Vanadium on an aluminum site at an antiphase domain boundary lying on (110) in cubic RuAl (ruthenium monoaluminide) (space group Pm-3m) (with a shift of 1/2[1-11], after sliding sideways from the ideal structure) was studied in RPBE on r²SCAN geometries (remark: not checked against measurements), where its segregation energy (on the site nearest the fault plane, negative if bound) equals 0.048 eV and its segregation energy (on the lowest site near the fault, negative if bound) equals 0.016 eV.
A Ga atom (neighbours O at 1.85, 1.86, 1.87 and 1.90 Å; nearest metal Zn at 3.00 Å; 4.74 Å from the defect) at an O vacancy (charge +1; the missing O was bonded to 1 Ga and 2 Zn; nearest metals Ga at 1.8 Å, Zn at 2.0 Å, Zn at 2.4 Å, Zn at 3.5 Å and Zn at 3.7 Å) in amorphous In-Ga-Zn-O (In:Ga:Zn = 1:1:2) was studied in LAK on r²SCAN geometries (remark: not checked against measurements; a learned potential made the glass; the isotropic part lacks core polarization; this form is never the stable one in HSE06), where its isotropic ⁶⁹Ga hyperfine coupling equals 21.8 MHz, its principal ⁶⁹Ga hyperfine value (smallest in size) equals 20.2 MHz, its principal ⁶⁹Ga hyperfine value (middle in size) equals 20.4 MHz and its principal ⁶⁹Ga hyperfine value (largest in size) equals 24.8 MHz.